Simulation summary

MoAsP (Pmn2_1, no. 31) by DFT (LDA) (remark: doubtful: it includes the strain energy of another functional's geometry) -> ΔE_mix vs. P-6m2 MoAs2 and P-6m2 MoP2 10.42 meV atom⁻¹
Al3In3P5Sb (P3m1, no. 156) by DFT (LDA) -> average volume per atom 23.6 A^3/atom
NiPtIrTa (Pmmm, no. 47) by r2SCAN+rVV10 -> average volume per atom 14.1 A^3/atom
AgCsC2 (P4_2/mmc, no. 131) by DFT (r2SCAN) -> average volume per atom 30.3 A^3/atom
SnIn4Sb (P4mm, no. 99) by DFT-PBEsol -> enthalpy of formation 0.03 eV atom⁻¹
O1-NiO2 (P-3m1) by r2SCAN+D3(BJ) -> wavenumber of the lowest-lying optical phonon at the Brillouin zone centre (negative if imaginary) 532.8 cm-1
ZrPd2O6 (P-31m), -0.5% uniaxial strain along [1-100] by DFT-PBEsol (remark: without LO-TO splitting) -> highest phonon wavenumber at q = 0 (without LO–TO splitting) 718 cm-1
PdCaF6 (Fm-3m, no. 225) by hybrid DFT (HSE06) (remark: doubtful) -> hole conductivity effective mass (directional harmonic mean) 4.438 m_e
InAl2B2As5 (R3m) by MACE-MPA-0 (machine-learned potential) -> average volume per atom 21.0 A^3/atom
Ir2Cr (C2/m, no. 12) by vdW-DF-cx (remark: doubtful: it includes the strain energy of another functional's geometry) -> enthalpy of formation -0.13 eV atom⁻¹
InAgAu4 (C2/m, no. 12), uniaxial ε_[001] = +1.6%, ε⊥ = 0 by DFT (r2SCAN) -> DOS within ~0.2 eV of EF 0.299 states/eV per atom, strain energy 2.259 meV atom⁻¹, applied uniaxial stress (σ > 0 for tension) 2.359 GPa
gamma-caesium lead iodide (Pnma, no. 62), -1.6% [100] uniaxial strain by DFT-PBEsol -> strain energy 0.336 meV atom⁻¹, applied uniaxial stress (σ > 0 for tension) -0.161 GPa